Formula	Space group	Case	Theory	Remark	Substitution energy [eV]
InGa₂B₂As₅	R3m	B-site Al (Al_B) (site 2 of 2), 1 out of 8	optB86b-vdW	doubtful: it includes the strain energy of another functional's geometry	-1.97
Pt₃B	P222₁	B-site Ga (Ga_B), 1 out of 8	SevenNet-0 (machine-learned potential)	-	-0.10
Hg₂Zn₅S₆Te	R3m	S-site F (F_S) (site 2 of 6), 1 out of 18	HSE06	doubtful: it includes the strain energy of another functional's geometry	-0.85
SrAu₃Ag₂	P6/mmm	Au-site Cu (Cu_Au), 1 out of 18	rev-vdW-DF2	doubtful: it includes the strain energy of another functional's geometry	0.36